First-principles data

Task: estimate the r²SCAN result for Zn2SSe in P-4m2, #115 (+2.25% biaxial (001) strain at constant perpendicular cell length).
Answer: energy relative to the unstrained cell 8.956 meV/atom and mean in-plane stress, positive in tension 3.057 GPa